First-principles data

bare (001) face of TiSi2 in the C54 structure versus a-SiO2 with an areal OH density of 4.1 nm⁻², initial uptake of tricarbonyl(trimethylenemethane)ruthenium after the inhibitor trimethoxy(propyl)silane (100 Pa; a layer with a one-molecule gap in each cell wherever it stays), partial pressure of the precursor: 10 Pa | transition-state theory on r2SCAN+rVV10 (no better than guessing on published processes) (remark: this method missed its lab check on sticking probabilities; first steps on ideal surfaces, not a film's selectivity; one patch of a glass that a learned potential made; the limits are for a further step that takes 1 s or no time; the reference surface relaxed to a lower form; the slab has a lower form; this approach missed its lab check on selectivity; uptake on TiSi2(001) is rough) | lower bound on log10 of the TiSi2(001):SiO2 uptake-rate ratio at 250 °C: 7.3 | lower bound on log10 of the TiSi2(001):SiO2 uptake-rate ratio at 350 °C: 7.0 | upper limit of log10 of the uptake rate on TiSi2(001) over that on SiO2 at 250 °C: 8.8 | upper limit of log10 of the uptake rate on TiSi2(001) over that on SiO2 at 350 °C: 10.3